DFT results

With DFT-HSE06, we obtain for a Be substitutional on Al neighboring an Al monovacancy in aluminium nitride (charge -1, spin 3/2, about Cs symmetry, nucleus: Al with 4 N at 1.87 to 1.91 Å, 3.67 Å from the atom with the most spin, mean of 2 alike) (remark: a state with opposed spins is lower; the ground state is unsure; the isotropic part lacks core polarization) a principal ²⁷Al hyperfine value (smallest in size) of -8.10 MHz, a principal ²⁷Al hyperfine value (middle in size) of -9.05 MHz and a principal ²⁷Al hyperfine value (largest in size) of -9.23 MHz.
Calculations on vanadium (V, which isn't a vacancy) on Al's site in alpha-Al2O3 [R-3c] (charge +1, spin 1/2, about C1 symmetry, nucleus: Al with 6 O at 1.85 to 1.96 Å, 3.28 Å from the atom with the most spin) with DFT-HSE06 (remark: the isotropic part lacks core polarization) yield a principal ²⁷Al hyperfine value (smallest in size) of 8.62 MHz, a principal ²⁷Al hyperfine value (middle in size) of 8.87 MHz and a principal ²⁷Al hyperfine value (largest in size) of 12.2 MHz.